CH3C(CH3)NCCH3* dissociating to CH3C(CH2)NCCH3* + H* on Al/Cu-terminated θ-CuAl2(101)
functional: harmonic transition-state theory on r2SCAN+rVV10//rev-vdW-DF2
remark: the same calculation in rev-vdW-DF2 missed its lab check on barriers
log10 of the forward rate coefficient in s⁻¹ at 200 °C: 5.7
log10 of the forward rate coefficient in s⁻¹ at 300 °C: 6.9
log10 of the forward rate coefficient in s⁻¹ at 400 °C: 7.8
log10 kb (s⁻¹ per site, unit coverages) at 300 °C: 4.7

HNMe2 adsorbed on chlorinated α-Al2O3(0001), with 5.1 terminal Cl and 5.1 bridging OH per nm², molecularly adsorbed at 0.73 per nm²
functional: RPBE-D3//r2SCAN+rVV10
remark: not checked against measurements; distant slab atoms move, so it may depend on the cell's size; at best metastable, as a reacted form is lower in r2SCAN+rVV10
adsorption energy, defined as E(adsorbate/surface) − E(surface) − E(free adsorbate): -0.94 eV